Simulation summary

r²SCAN molecular dynamics gives the recoil ejection of HfCl from the surface of hydroxylated monoclinic HfO2(001), with 7.6 bridging OH per nm², then modified (OH replaced by Cl: 1.9 per nm²) (kick along the outward normal to the group HfCl as a whole, which has 5 Hf-O bonds to the surface and whose Hf lies 2.25 Å below the highest atom, 1.06 nm² cell at 0 K, one trajectory after a recoil of 20.37 eV) (remark: may be off, as the trajectory didn't conserve energy well) a net potential-energy increase ΔEp after 13.3 fs of 2.01 eV, a net potential-energy increase ΔEp after 25.3 fs of 4.14 eV, a net potential-energy increase ΔEp after 40.3 fs of 6.46 eV, a net potential-energy increase ΔEp after 56.8 fs of 8.29 eV, a net potential-energy increase ΔEp after 74.8 fs of 9.49 eV and a net potential-energy increase ΔEp after 95.8 fs of 10.35 eV. r²SCAN molecular dynamics predicts that the recoil ejection of SiF(OH) from the surface of rearranged form of amorphous SiO2 with free OH, then modified (added HF: 0.7 per nm²) (kick along the outward normal to the group SiF(OH) as a whole, which has 2 Si-O bonds to the surface and whose Si lies 1.39 Å below the highest atom, 1.45 nm² cell at 0 K, one trajectory after a recoil of 18.65 eV) (remark: a learned potential made the glass) has a net potential-energy increase ΔEp after 7.19 fs of 2.15 eV, a net potential-energy increase ΔEp after 15.5 fs of 5.53 eV, a net potential-energy increase ΔEp after 23.93 fs of 8.26 eV, a net potential-energy increase ΔEp after 36.54 fs of 11.27 eV, a net potential-energy increase ΔEp after 61.71 fs of 12.20 eV and a net potential-energy increase ΔEp after 103.71 fs of 14.11 eV. r²SCAN molecular dynamics predicts that one impact of a neutral 35 eV Ar atom on unsupported monolayer h-BN (incident along the normal, aimed at a point 0.1 Å from the highest B atom, on a line that passes 0.10 Å from B at the top and 1.38 Å from N at the top, slab at 0 K, depths below the host's highest atom, negative above it) (remark: one trajectory, not a mean) has a net potential-energy increase ΔEp after 65.9 fs of 19.88 eV, a net potential-energy increase ΔEp after 107.3 fs of 16.32 eV, a net potential-energy increase ΔEp after 134.6 fs of 15.28 eV, a net potential-energy increase ΔEp after 175.6 fs of 17.09 eV and a net potential-energy increase ΔEp after 255.8 fs of 12.84 eV. r²SCAN molecular dynamics gives the recoil ejection of SiBr3 from the surface of initially bare Si(100), with buckled dimers (p(2×2)), then modified (added Br: 13.5 per nm²) (kick along the outward normal to the group SiBr3 as a whole, which has 1 Si-Si bond to the surface and whose Si lies 2.04 Å below the highest atom, 1.18 nm² cell at 0 K, one trajectory after a recoil of 2.562 eV) a net potential-energy increase ΔEp after 39.58 fs of 0.37 eV, a net potential-energy increase ΔEp after 83.3 fs of 0.98 eV, a net potential-energy increase ΔEp after 146.89 fs of 1.58 eV, a net potential-energy increase ΔEp after 337.68 fs of 2.19 eV, a net potential-energy increase ΔEp after 476.79 fs of 1.90 eV and a net potential-energy increase ΔEp after 596.03 fs of 1.95 eV.